formula & space group & theory & wire grid polarizer contrast ratio at 248 nm [dB] & transmission of the wire grid at 248 nm [%] \\
\hline
Sc$_{6}$FeTe$_{2}$ & No. 189 & Meep, on r²SCAN & 29.1 & 44 \\
VFe6Ge & R-3m & Meep, on r²SCAN & 24.0 & 48 \\